Relaxed structures from a DFT study of these cases:
- an As dangling bond (backed by two Ga and one In) with Se in place of the As near the interface of Al2O3 on In0.5Ga0.5As(110)
- an As dangling bond (backed by two Ga and one In) near the interface of Al2O3 on In0.5Ga0.5As(110)

They can include metastable forms and reference structures, such as a clean host or a free molecule. Learned potentials proposed many of the starting structures, and made any amorphous part.

A periodic cell (Al60As53Ga30H3In24O90Se, charge +2), relaxed in HSE06:
261
Lattice="11.849 0 0 0 12.4576 0 0.4713 -0.3127 30.4117" pbc="T T T"
As 1.611 4.12 0.178
As 1.602 8.216 0.219
As 7.343 8.272 0.185
As 1.597 12.414 0.339
As 7.806 4.151 0.436
Ga 3.066 6.169 0.512
Ga 9.068 1.92 0.639
Ga 8.89 6.47 0.658
Ga 8.932 10.043 0.716
As 7.736 12.292 0.834
Ga 2.707 2.077 0.9
Ga 2.693 10.283 0.877
H 8.553 12.303 2.113
In 0.188 4.113 2.382
In 6.1 4.142 2.493
In 0.251 8.2 2.458
In 6.046 8.188 2.468
In 0.138 12.339 2.517
As 4.436 2.096 2.64
As 4.42 6.143 2.603
As 10.413 6.188 2.578
As 10.462 2.014 2.655
As 4.392 10.233 2.652
As 10.424 10.223 2.658
In 5.823 12.377 2.688
As 1.662 4.078 4.599
As 7.627 4.063 4.635
Ga 9.003 6.142 4.644
As 1.714 8.18 4.643
As 7.597 8.2 4.605
Ga 3.038 2.011 4.706
Ga 8.971 1.973 4.668
Ga 3.102 6.109 4.677
Ga 3.045 10.266 4.728
Ga 8.964 10.268 4.666
As 1.697 12.359 4.65
As 7.569 12.357 4.68
In 6.038 4.029 6.728
In 11.926 4.033 6.682
As 10.335 6.112 6.739
In 6.026 8.171 6.703
In 11.93 8.181 6.679
As 10.339 10.27 6.727
In 11.941 12.341 6.713
As 4.415 1.971 6.775
As 10.334 1.954 6.757
As 4.433 6.097 6.757
As 4.435 10.259 6.775
In 6.008 12.349 6.778
Ga 3.021 1.945 8.828
Ga 8.979 1.931 8.848
As 1.645 4.011 8.797
As 7.606 4.006 8.843
Ga 3.032 6.074 8.792
Ga 8.978 6.081 8.818
As 1.665 8.16 8.771
As 7.611 8.162 8.799
Ga 3.036 10.229 8.815
Ga 8.977 10.239 8.789
As 1.67 12.317 8.811
As 7.61 12.319 8.852
As 4.416 6.057 10.846
As 4.384 1.926 10.914
In 6.005 3.971 10.923
In 11.932 3.979 10.905
As 10.334 6.058 10.909
In 6.008 8.128 10.866
In 11.934 8.135 10.851
As 4.421 10.212 10.871
As 10.337 10.226 10.855
In 5.971 12.316 10.901
In 11.948 12.296 10.904
As 10.33 1.907 10.955
Ga 8.868 10.211 12.846
Ga 3.091 6.017 12.911
As 1.701 8.104 12.91
Ga 3.096 10.171 12.95
Ga 3.087 1.903 13.029
Ga 8.921 1.885 13.026
As 1.699 3.959 12.982
Ga 8.924 6.013 12.952
As 7.57 8.098 12.968
As 1.736 12.262 12.97
As 7.523 12.294 13.012
As 7.546 3.96 13.064
In 11.792 8.081 14.848
As 10.266 10.194 14.82
As 4.386 6.022 15.016
As 10.293 5.953 15.006
As 4.45 10.15 15.038
In 11.895 12.209 14.956
As 10.417 1.869 15.059
In 11.996 3.97 15.094
In 6.014 8.063 15.08
As 4.444 1.933 15.177
In 6.065 3.968 15.249
In 6.022 12.274 15.231
Ga 2.575 6.32 16.678
Ga 2.733 9.929 16.793
Ga 8.981 10.042 16.91
As 1.693 12.225 16.977
As 7.925 -0.169 17.079
Ga 2.823 1.973 17.053
Ga 9.006 5.88 17.115
As 1.067 8.172 17.099
As 7.576 7.945 17.215
As 1.486 4.159 17.331
Ga 9.702 1.783 17.449
Se 7.758 3.776 17.376
H 3.496 9.527 18.21
O 3.549 6.692 18.265
O 10.376 10.036 18.276
O 10.828 2.903 18.511
O 3.411 1.507 18.906
O 9.979 5.579 18.866
O 10.479 0.568 18.964
O 4.97 4.152 19.07
Al 11.384 4.526 19.171
Al 11.022 11.412 19.18
Al 2.139 0.183 19.329
Al 3.837 5.412 19.415
Al 3.882 8.037 19.383
Al 7.082 8.527 19.643
O 5.284 9.152 19.553
Al 9.789 9.179 19.739
O 8.094 9.967 19.655
O 0.811 11.249 19.77
O 8.813 7.747 19.873
Al 11.199 1.894 20
Al 4.04 2.786 19.973
O 6.314 11.706 19.968
O 2.8 4.193 20.213
O 3.256 11.311 20.184
O 1.126 1.419 20.272
Al 6.281 4.104 20.267
Al 9.01 6.11 20.266
O 2.299 8.416 20.287
Al 4.94 10.708 20.338
O 5.953 2.382 20.36
O 0.688 5.746 20.374
O 4.58 6.692 20.407
O 7.362 5.482 20.492
Al 1.931 10.148 20.523
O 11.325 8.622 20.651
O 10.111 10.826 20.74
Al 6.344 0.773 20.757
O 10.968 3.66 20.775
Al 8.148 11.268 20.775
Al 0.813 7.454 20.864
O 8.08 0.603 21.082
O 6.755 8.023 21.394
Al 1.673 4.685 21.482
Al 5.934 6.413 21.539
O 3.572 2.213 21.646
O 10.681 1.225 21.663
Al 1.887 1.859 21.799
O 5.421 4.602 21.793
O 9.844 5.997 21.869
O 5.26 0.466 22.048
Al 11.234 10.018 21.964
O 1.24 10.02 22.142
O 5.033 10.267 22.085
Al 9.033 1.473 22.235
Al 10.218 4.269 22.263
O 7.787 10.564 22.387
O 1.166 3.273 22.511
O 8.767 3.199 22.612
Al 6.495 9.319 22.551
O 2.644 5.515 22.682
O 0.595 7.123 22.673
O 1.438 0.569 22.949
Al 4.839 2.027 22.979
Al 10.663 7.214 23
Al 11.492 0.481 23.05
O 5.207 6.657 23.12
O 10.461 8.943 23.156
Al 4.778 11.668 23.23
Al 4.348 5.09 23.275
O 11.073 11.3 23.281
O 8.97 0.495 23.703
O 11.16 4.456 23.72
Al 1.994 9.72 23.715
O 2.914 8.238 23.812
O 6.466 2.013 23.868
Al 1.993 6.678 23.9
O 4.302 3.482 24.002
Al 7.976 11.457 23.966
O 4.104 0.789 24.126
Al 7.606 3.347 24.114
O 3.237 10.95 24.122
O 6.161 8.782 24.167
O 6.273 11.743 24.172
O 11.199 1.63 24.343
Al 0.49 3.063 24.292
Al 4.551 7.697 24.373
Al 2.367 0.634 24.476
O 6.934 4.799 24.645
O 10.157 6.78 24.619
Al 10.742 10.094 24.584
O 2.089 2.309 24.937
O 3.622 6.08 24.876
O 0.718 9.742 24.899
O 8.894 10.33 24.939
Al 9.532 1.342 25.22
Al 6.006 0.707 25.273
O 8.834 2.969 25.345
Al 11.263 5.402 25.262
O 0.935 6.458 25.376
Al 3.719 2.872 25.55
O 12.112 3.9 25.85
O 7.735 0.506 25.935
Al 6.573 8.551 25.886
O 2.076 -0.133 26.022
Al 3.346 11.093 25.96
O 7.548 7.059 26.057
Al 9.296 7.086 26.15
O 4.84 8.22 26.093
O 5.01 1.855 26.317
Al 6.866 5.361 26.276
O 4.953 11.546 26.287
O 10.794 10.363 26.358
Al 3.801 5.679 26.614
O 3.009 4.056 26.715
O 10.224 5.705 26.751
O 2.541 9.774 26.802
Al 0.672 9.999 26.757
Al 9.006 10.149 26.77
O 10.111 1.47 26.867
O 7.156 9.872 26.894
Al 8.999 3.103 27.149
O 5.387 5.497 27.058
Al 1.203 6.874 27.13
Al 1.343 3.726 27.24
O 9.468 8.423 27.279
O 2.919 7.026 27.413
O 7.742 4.355 27.474
Al 3.761 8.623 27.475
O 12.172 8.331 27.579
Al 7.936 0.387 27.703
Al 5.779 10.788 27.663
Al 1.771 0.378 27.791
O 0.959 2.031 27.807
O 0.766 5.325 27.941
O 0.512 11.519 27.945
O 9.094 11.517 27.962
Al 4.96 1.253 28.069
Al 11.1 1.909 28.238
O 6.299 -0.072 28.276
O 3.396 0.586 28.262
O 8.057 2.034 28.252
O 10.416 3.56 28.307
Al 10.879 5.26 28.339
O 4.762 9.631 28.439
Al 10.683 8.298 28.613
Al 6.958 3.355 28.833
Al 10.737 11.527 28.775
O 5.438 2.614 28.998
O 10.517 6.647 29.346
O 10.697 0.759 29.497
O 10.584 9.857 29.487
H 4.612 5.87 29.776
